Computed values

With PBEsol on rescaled r²SCAN geometries, we obtain for Cl trapped at a vacancy of N in TaN [P-6m2] (remark: not checked against measurements; the small cell strains the interstitial, raising its energy) a log₁₀ cv for 50% Cl trapping at 100 °C (cv in vacancies per host atom) of -115.0, a log₁₀ cv for 50% Cl trapping at 400 °C (cv in vacancies per host atom) of -63.5 and a log₁₀ cv for 50% Cl trapping at 800 °C (cv in vacancies per host atom) of -39.7.